V4MoIr5 in P4/mmm, (101) surface, 10.8 Å film by r²SCAN => density of states within about 0.2 eV of the Fermi energy 0.848 states/eV per atom